Mg₂Au₃Bi(101) [P4/mmm, tetragonal], film 12.7 angstroms in thickness by HSE06 hybrid DFT (remark: doubtful: it includes the strain energy of another functional's geometry) → surface energy 0.87 J/m²
Pt₂Ni₃Al₅(110) [P2/m, monoclinic], film 10.9 angstroms in thickness by mBEEF (remark: doubtful: it includes the strain energy of another functional's geometry) → surface energy 2.00 J/m²
BaCaSb(100) [P4/nmm, tetragonal], film 4.9 angstroms in thickness by MACE-MPA-0 (machine-learned potential) → surface energy 0.23 J/m²
Y₂Co₂Zn(100) [Immm, orthorhombic], film 6.1 angstroms in thickness by HSE06 hybrid DFT (remark: doubtful: it includes the strain energy of another functional's geometry) → surface energy 1.49 J/m²